compound & case & functional & remark & infrared intensity (per cell, field normal to the surface) [km/mol] \\
\hline
alpha-cristobalite SiO2 (101) surface carrying 4.9 × 10¹⁴ single silanols/cm² & band of the bend of OH bonded to Hf and Si (mixed with the Si-O stretch of OH bonded to Si; bend of OH bonded to Si; the higher in wavenumber of 2 such; 2 modes per cell) at the reacting site before the step Hf-O-H* + ZnEt2 → Hf-O-ZnEt* + C2H6 (earlier: HfCl4 binds at O-H and loses Cl as HCl, then H2O replaces the grafted group's Cl with OH, releasing HCl (three times)), 1.6 nm² cell & rev-vdW-DF2 & not checked against measurements & 16 \\